Simulation summary

Crystal, Case, Theory, Remark, Result
clean GaAs(110) surface, "Si atom (bonded to H and 3 N) of intact adsorbed SiH(NMe2)3, adsorption density 0.74 nm⁻²", PBEsol ΔSCF on r²SCAN+rVV10 geometries, not checked against measurements, core-level Si 2p3/2 binding-energy shift relative to Si bonded to H and 3 N in gaseous SiH(NMe2)3 0.53 eV
amorphous In-Zn oxide (In:Zn = 2:1), "O atom (bonded to 3 In at 2.09 to 2.17 Å), defect-free, quenched sample 3", r²SCAN, such values missed their lab check; a learned potential made the glass, ¹⁷O quadrupolar coupling constant C_Q -4.43 MHz; asymmetry parameter η of the electric field gradient tensor 0.75
amorphous In-Ga-Zn-O (In:Ga:Zn = 3:1:1), "O atom (bonded to 4 In at 2.13 to 2.23 Å), pristine structure from quench run 5", HSE06 on r²SCAN geometries, "such values missed their lab check; a learned potential made the glass; the sign means little, as η is near 1", ¹⁷O quadrupolar coupling constant C_Q -1.63 MHz
SiH2I2* → SiH2I* + I* on Si-terminated C54-TiSi2(111) (8.8 preadsorbed Si/nm²), surface cell area 1.36 nm², rev-vdW-DF2, this method missed its lab check on clean surfaces' barriers, "transition-state energy relative to the adsorbed reactant 0.40 eV; reverse barrier referenced to the products adsorbed separately 1.05 eV; Ea,app (from the gas-phase reactant) -0.16 eV"